Computed values

gas-phase reaction SiMe(OMe)3 + H2O → SiMe(OH)(OMe)2 + MeOH; PBE0-D3(BJ); imaginary frequency of the transition state (absolute value): 732 cm^-1; RTS(O-H) for bond breaking: 1.304 Å; RTS(Si-O) for bond breaking: 1.867 Å; O···H separation in the TS structure for the nascent bond: 1.115 Å; Si···O separation in the TS structure for the nascent bond: 1.883 Å
gas-phase reaction SbH3 + H2O → SbH2(OH) + H2; PBE0-D3(BJ); imaginary frequency of the transition state (absolute value): 1357 cm^-1; RTS(O-H) for bond breaking: 1.166 Å; RTS(Sb-H) for bond breaking: 2.132 Å; internuclear distance of the partially formed H-H bond in the activated complex: 1.080 Å; Sb···O separation in the TS structure for the nascent bond: 2.181 Å
the gas-phase reaction CH3CHNH → CH3CN + H2; PBE0-D3(BJ); imaginary frequency of the transition state (magnitude): 2271 cm^-1; r(C···H) of the scissile bond in the transition structure: 1.53 Å; r(N···H) of the scissile bond in the transition structure: 1.382 Å; hydrogen–hydrogen distance in the transition state (bond being made): 1.108 Å
gas-phase reaction PH2(OSiMe3) → PH + SiMe3(OH); PBE0-D3(BJ); imaginary frequency of the transition state (absolute value): 1473 cm^-1; RTS(P-H) for bond breaking: 1.617 Å; RTS(P-O) for bond breaking: 1.907 Å; O···H separation in the TS structure for the nascent bond: 1.172 Å